{"compound": "pristine am-Al2O3 surface", "system": "C atom (in C2H6Ga; bonded to 3 H and Ga; one of 2 alike) of reacted GaMe3 (split into C2H6Ga (on O) and CH3 (on Al)), adsorbed at a surface density of 0.90 × 10¹⁴ per cm²", "method": "PBEsol ΔSCF on r2SCAN+rVV10 geometries", "remark": "its lab check passed, but had no case like this; one small patch, and a learned potential made the glass; other products may be lower", "binding energy E_b of the carbon 1s level with respect to the vacuum level of the surface without adsorbates (calibrated to one measured line) [eV]": 289.26}
{"compound": "hydroxylated α-cristobalite SiO2(101) (single silanols, 4.9 OH/nm²)", "system": "C atom (in C6H15O6Si; bonded to 2 H, O and C; one of 2 alike) of the adsorbed product of the step O-Si(OEt)3* + O3 → O-Si(OEt)2(OCHMe-OOOH)* (earlier: Si(OEt)4 binds at O-H and loses OEt as EtOH), adsorbed at a surface density of 0.61 × 10¹⁴ per cm²", "method": "PBEsol ΔSCF on r2SCAN+rVV10 geometries", "remark": "its lab check passed, but had no case like this; the product may have lower forms", "binding energy E_b of the carbon 1s level with respect to the vacuum level of the surface without adsorbates (calibrated to one measured line) [eV]": 292.32}
{"compound": "hydroxylated m-HfO2(-111) slab with 2.3 singly coordinated and 2.3 bridge-bonded OH groups per nm² of surface", "system": "C atom (bonded to 3 H and N; one of 4 alike) of intact adsorbed W(NtBu)2(NMe2)2, adsorbed at a surface density of 0.57 × 10¹⁴ per cm²", "method": "r2SCAN ΔSCF on r2SCAN+rVV10 geometries", "remark": "its lab check passed, but had no case like this; at best metastable, as a reacted form is lower", "binding energy E_b of the carbon 1s level with respect to the vacuum level of the surface without adsorbates (calibrated to one measured line) [eV]": 289.86}